Calculations on RbNa₂Au₃BiAs in R3m with SevenNet-0 (machine-learned potential) (remark: doubtful: it relaxed to a cell whose proportions differ from the given one's by over 8%) yield a B0 of 17 GPa.

With MACE-MPA-0 (machine-learned potential), we obtain for HfZr₂NiSi₄ in Pm a B0 of 129 GPa.

With SevenNet-l3i5 (machine-learned potential), we obtain for Mn₂Ni₅Co in P3m1 a B0 of 285 GPa.

Calculations on Cd₂Hg₃ZnS₆ in Cm with MACE-MPA-0+D3(BJ) (machine-learned potential) yield a B0 of 58 GPa.

With PET-OMat-S (machine-learned potential), we obtain for HgSnBi2 in P42/mmc (remark: doubtful: it relaxed to a cell whose proportions differ from the given one's by over 8%) a B0 of 45 GPa.

Calculations on Li₂MgCdBi₂ in P4̄m2 with r²SCAN yield a B0 of 36 GPa.

With MACE-MPA-0 (machine-learned potential), we obtain for CaLaIn₄ in F4̄3m a B0 of 38 GPa.

Calculations on Ti7Pb in I4/mmm with PET-MAD-S 1.6 (machine-learned potential) yield a B0 of 90 GPa.

Calculations on WCoGe in Pnma with SevenNet-l3i5 (machine-learned potential) (remark: doubtful: it relaxed to a cell whose proportions differ from the given one's by over 8%) yield a B0 of 230 GPa.

Calculations on WIr₂Co in I4/mmm with r²SCAN yield a B0 of 325 GPa.

Calculations on Mg3Hg4Se2Te5 in R3m with SevenNet-0 (machine-learned potential) yield a B0 of 35 GPa.

With PBEsol, we obtain for PtCu₅ in Cmmm (at 5 gigapascals) a B0 of 213 GPa.